DFT results

When an O vacancy with added NH near the interface of amorphous Al2O3 on bixbyite In2O3(001) (0.1 Å into the amorphous Al2O3 from interface 1) is calculated with TASK (remark: one site in one model; one charge is only metastable; the same calculation in HSE06 missed its lab check), the thermodynamic charge transition level ε(+2/+1) above the valence-band maximum of bixbyite In2O3 is -0.16 eV.